Calculated properties

wurtzite-stannite copper zinc silicon sulfide by r2SCAN+D4 -> energy of formation -0.69 eV/atom
ThSi2-type barium digermanide by r2SCANh -> energy of formation -0.57 eV/atom